Calculated properties

DFT-r2SCAN run on Ge (Fd-3m), under a constant hydrostatic tension of 2 GPa, in tension along [111], other stresses relaxed, stress and strain counted from the hydrostatic state finished: distance between the Ge-Ge neighbours that the load stretches most (at 12.5% tensile strain) = 2.756 Å, distance between the Ge-Ge neighbours that the load stretches most (at 15% tensile strain) = 2.826 Å, distance between the Ge-Ge neighbours that the load stretches most (at 16% tensile strain) = 2.859 Å, distance between the Ge-Ge neighbours that the load stretches most (at 17.5% tensile strain) = 2.910 Å, distance between the Ge-Ge neighbours that the load stretches most (at 20% tensile strain) = 3.038 Å